Simulation summary

r2SCAN+rVV10 run on monoclinic Sn2BaRb2Te4 (C2/m, No. 12) finished: field gradient Vzz (Rb) = -1.79 ×10²¹ V/m², field gradient's asymmetry (Rb) = 0.03, quadrupole coupling size (Rb) = 5.77 MHz, highest NQR line (Rb) = 2.89 MHz, field gradient Vzz (Ba) = -4.45 ×10²¹ V/m², field gradient's asymmetry (Ba) = 0.84
r2SCAN meta-GGA run on rhombohedral AgInS2O8 (R-3, No. 148) finished: field gradient Vzz (S) = -3.34 ×10²¹ V/m², field gradient's asymmetry (S) = 0.00, quadrupole coupling size (S) = 5.61 MHz, highest NQR line (S) = 2.81 MHz